We ran DFT-r2SCAN on monoclinic Li2Cu2In8As3PS8 [No. 6] and found that its ΔE_mix vs. Pmn21 LiCuIn4As2S4 and Pmn21 LiCuIn4P2S4 is 0.043 meV per atom.
When monoclinic Li2Cu2In8AsP3S8 [No. 6] is calculated with PET-OMat-S (machine-learned potential), the ΔE_mix vs. Pmn21 LiCuIn4As2S4 and Pmn21 LiCuIn4P2S4 is 1.341 meV per atom.